First-principles data

* YPt$_{2}$In (space group P2$_{1}$/m, #11): PET-MAD-S 1.6 (machine-learned potential) lowest optical phonon at the zone centre (negative if imaginary) 53.96 cm⁻¹
* BaPdP (space group P6$_{3}$/mmc, #194): MACE-MPA-0 (machine-learned potential) lowest optical phonon at the zone centre (negative if imaginary) 58.79 cm⁻¹
* TaRhNiZn (space group I$\bar{4}$m2, #119): PBEsol lowest optical phonon at the zone centre (negative if imaginary) 136.9 cm⁻¹
* RhCo$_{2}$Pt (space group I$\bar{4}$m2, #119): SevenNet-0 (machine-learned potential) lowest optical phonon at the zone centre (negative if imaginary) 122.2 cm⁻¹